Calculated properties

Task: estimate the HSE06 result for a Mn dopant on an Al site (MnAl) in luzonite Ga₀.₇₅Al₀.₂₅As (P4̄3m) (atomically ordered alloy, each species in equilibrium with its pure elemental phase) (remark: a hybrid suits this metal reservoir poorly; not checked against measurements).
Answer: formation energy with Fermi level in mid gap 0.33 eV, most stable charge with Fermi level in mid gap -1 e and formation energy with Fermi level at valence band top (charge -1) 1.16 eV

Task: estimate the HSE06 on r2SCAN geometries result for an O atom (bonded to 1 In and 2 Zn at 1.92 to 2.15 Å) in amorphous indium zinc oxide with an atomic In:Zn ratio of 1:2 (pristine structure from quench run 7) (remark: such values missed their lab check; a learned potential made the glass).
Answer: quadrupole coupling C_Q of ¹⁷O 4.64 MHz

Task: estimate the PBE0-D3(BJ)//ωB97X-D3(BJ) result for gas-phase Ir(Me-amd)(CO)₂ + HCOOH → Ir(HCOO)(CO)₂ + HMe-amd (HMe-amd: N,N'-dimethylacetamidine, Me-amd: N,N'-dimethylacetamidinate) (remark: the same calculation in ωB97M-V missed its lab check on transition metals' reaction enthalpies).
Answer: reaction enthalpy at 298 K 39.9 kJ/mol

Q: What does PBE0-D3(BJ)/SMD//B3LYP-D4 give for HF-induced splitting of Sn(OH)-OSnOH (SnO model cluster) at its Sn–O bond under aqueous conditions (3 additional explicit waters, etchant concentration 1 mol/L, via initial coordination of the entering group to the metal) (remark: this method missed its lab check; rough, as its top isn't a saddle; the metal has fewer neighbors than in many solids, so may react far more easily than its film; the metal may hold too few waters; ωB97M-V's barriers on metals are below measured ones; forms with a further bridge, which can be much lower, were left out)?
A: The Gibbs energy barrier at 25 °C (largest rise from the reactants or any minimum reached first) is 33.4 kJ/mol and the log10 of the Eyring rate per bond in s⁻¹ (25 °C, 1 mol/L of etchant) is 6.9.

Q: What does rev-vdW-DF2 give for the transition state of nitrogen in-diffusion at the Si–Ti-terminated TiSi(210) surface (axes b < c < a, 1.0 N atoms/nm², between its most stable site on the surface and that up to 2.15 Å deep)?
A: The vibrational frequency of N in the fixed host (lower of two modes across the path) is 394 cm⁻¹ and the vibrational frequency of N in the fixed host (higher of two modes across the path) is 517 cm⁻¹.

Q: What does HSE06 give for Mg on Ga's site next to Si on Ga's site in zinc-blende GaP (F-43m) (in its lowest form at each charge) (remark: not checked against measurements)?
A: The relaxation volume (charge 0) is 2.6 Å³, the slope of the formation energy with tensile biaxial strain in the (001) plane (charge 0, minimum over orientations) is -25 meV/%, the slope of the formation energy with tensile biaxial strain in the (001) plane (charge 0, maximum over orientations) is -12 meV/%, the slope of the formation energy with tensile strain under uniaxial stress along [110] (charge 0, minimum over orientations) is -15 meV/% and the slope of the formation energy with tensile strain under uniaxial stress along [110] (charge 0, maximum over orientations) is -5 meV/%.

Task: estimate the HSE06 result for a Sn dopant on a Si site neighboring Cu at an interstitial site (Sn_Si–Cuᵢ) in alpha-quartz SiO₂ (P3₂21) (most favourable atomic arrangement for each defect charge) (remark: the supercell may bias an open shell's anisotropy; not checked against measurements).
Answer: change in formation energy at a hydrostatic volume change of -1.5% (charge +2, Fermi level at the valence band top) 34 meV, change in formation energy at a hydrostatic volume change of +1.5% (charge +2, Fermi level at the valence band top) -18 meV, change in formation energy at -2% biaxial strain in the (001) plane (charge +2, Fermi level at the valence band top) 160 meV, change in formation energy at +2% biaxial strain in the (001) plane (charge +2, Fermi level at the valence band top) -81 meV, change in formation energy at -1% strain under uniaxial stress along [100] in the most favourable orientation (charge +2, Fermi level at the valence band top) -11 meV and change in formation energy at +1% strain under uniaxial stress along [100] in the most favourable orientation (charge +2, Fermi level at the valence band top) -64 meV

Q: What does PBEsol give for grain-boundary diffusion of the Ru self-interstitial atom in CsCl-type RuAl along the Σ3 (112) symmetric [11̄0] tilt boundary (remark: not checked against measurements; the defect's lowest form includes an antisite, and might come apart)?
A: The migration barrier (along [1-10]) is 0.53 eV, the migration barrier (along [11-1]) is 1.17 eV, the migration barrier in the easiest direction minus the bulk's is 0.46 eV and the migration barrier in the easiest direction minus the bulk's, plus the segregation energy is -0.80 eV.

Q: What does LAK on r2SCAN geometries give for Zn₂SnO₄ (P₄₁₂₂) doped with 3.1×10^21 cm^-3 Ti on Zn sites (12.5% substitution) (neutral dopants periodically arranged on sites with 6-fold oxygen coordination, undoped lattice constants from r2SCAN, SOC omitted) (remark: not checked against measurements; dopant states pin the Fermi level, so the carrier count is an estimate; the valence band edge is ill-defined)?
A: The mean energy of the third-lowest majority-spin Ti d level in the conduction band (above the valence band edge) is 4.30 eV, the bottom of the third-lowest majority-spin Ti d level in the conduction band (above the valence band edge) is 3.95 eV, the top of the third-lowest majority-spin Ti d level in the conduction band (above the valence band edge) is 4.60 eV, the filling of the third-lowest majority-spin Ti d level in the conduction band is 1 % and the share on Ti of the third-lowest majority-spin Ti d level in the conduction band is 78 %.

Q: What does B2GP-PLYP-D3(BJ)//ωB97X-D3(BJ) give for the gas-phase dissociation Pd(NH2)(acac) → Pd(acac) + NH2 (acac: acetylacetonato) (remark: not checked against measurements)?
A: The bond dissociation energy at 0 K is 2.20 eV.

Q: What does r2SCAN+rVV10 give for a bilayer of PtSSe (S-Pt-Se from the bottom) on GaS sliding from AbbA BaC to AbbA CbA stacking (site order bottom to top, uppercase = anion, coherently strained layers) (remark: not checked against measurements)?
A: The interlayer binding energy (in AbbA CbA stacking) is 17.10 meV/Å², the sliding barrier (out of AbbA CbA stacking) is 18.95 meV per unit cell, the sliding barrier per area (out of AbbA CbA stacking) is 1.697 meV/Å² and the sliding barrier (out of AbbA BaC stacking) is 15.10 meV per unit cell.

Q: What does HSE06-D3(BJ) on r2SCAN+rVV10 geometries give for one H atom on a free-standing graphene sheet with a double-vacancy defect (remark: r2SCAN+rVV10 missed the one such barrier measured; partly strain, at r2SCAN+rVV10's lattice constant)?
A: The energy relative to the free atom (at the transition state for passing through) is -2.18 eV, the energy relative to ½ H2 (at the transition state for passing through) is 0.08 eV and the energy relative to an adatom on the pristine sheet (at the transition state for passing through) is -1.41 eV.

Q: What does optB88-vdW//rev-vdW-DF2 give for the reaction Al(EtCp)Cl2* → AlCl2* + (EtCp)* on Al-terminated Ni2Al3(10-11) (remark: the same calculation in rev-vdW-DF2 missed its lab check)?
A: The activation barrier from the adsorbed reactant is 0.51 eV and the energy of the transition state relative to the gas-phase reactant is -2.18 eV.

Task: estimate the r²SCAN result for a Si dopant on a Zn site neighboring a Sn dopant on a Zn site (SiZn–SnZn) in ZnO (charge +2, Cs symmetry, local vibrational mode: the 5th highest of 6, mostly of atoms other than the defect's Si, in a phonon gap) (remark: its lab check passed, but had no case like this).
Answer: harmonic wavenumber 299 cm-1

Task: estimate the HSE06 on r2SCAN geometries result for an O atom (bonded to 3 In and 1 Zn; 2.70 Å from the defect) at an O vacancy with one H 2.5 Å away (charge -1; as H on metal; the missing O was bonded to 4 In; the metals nearest to the vacant site are In at 1.9 Å, In at 2.0 Å, In at 2.5 Å, In at 2.7 Å and Ga at 3.6 Å) in a-InGaZnO₄ at a low density of 5.53 g/cm³ (remark: such values missed their lab check; a learned potential made the glass; metals trap two of the electrons, and in HSE06 such forms are almost never as stable as charge +1; includes a lasting rearrangement of the glass).
Answer: quadrupole coupling C_Q of ¹⁷O 0.76 MHz

Q: What does one-shot HSE06 on r2SCAN+rVV10 orbitals and geometries give for a free-standing (010) slab of polar orthorhombic (Pca21) HfO₂ with 6 cation layers (polar axis c, 2×1 cell, bare, doped with 2 N for O and 1 O vacancy per 53 Å² cell, dopants in the second cation layer at the face with the higher vacuum level before doping) (remark: not checked against measurements; the k-mesh can miss a band edge)?
A: The ionisation energy (face with the higher vacuum level before doping) is 8.49 eV, the ionisation energy (face with the lower vacuum level before doping) is 8.81 eV, the electron affinity (face with the higher vacuum level before doping) is 3.44 eV, the electron affinity (face with the lower vacuum level before doping) is 3.76 eV and the theoretical band gap (counting any surface states) is 5.05 eV.